Simulation summary

Task: estimate the rev-vdW-DF2 result for the band of the antisymmetric N-C stretch of CH3 bonded to N (mixed with the rock of CH3 bonded to N; bend of OH bonded to Si; the lower in wavenumber of 2 such; one mode per cell) at the reacting site after the step O-H* + HfCp(NMe2)3 → O-Hf(C5H5)(NMe2)2* + HNMe2 on alpha-cristobalite SiO2 (101) surface carrying 4.9 × 10¹⁴ single silanols/cm² (1.6 nm² cell) (remark: not checked against measurements; the product may have lower forms).
Answer: IR intensity per cell from the dynamic dipole normal to the surface 0.9 km/mol

Task: estimate the DFT-PBEsol result for the band of the umbrella of GeH3 bonded to Ge (mixed with the umbrella of GeH3 bonded to Si; one mode per cell) at the reacting site after the step Ge2H6(g) → GeH3* + GeH3* (at neighbouring atoms of two dimers in one row (bare Si and bare Ge)) on otherwise hydrogen-saturated 2×1 silicon (001) surface (2.4 nm² cell) (remark: not checked against measurements; the product may have lower forms; rough, from few k-points).
Answer: I_IR per cell (in-plane, x + y) 12 km/mol